orthorhombic magnesium zinc oxide (MgZn2O3) [Cmc2_1, no. 36], Cmc21-ordered, unlike-pair fraction 44% by PBE -> total energy with respect to the Cmc21 configuration with 33% unlike-atom pairs -1.439 meV atom⁻¹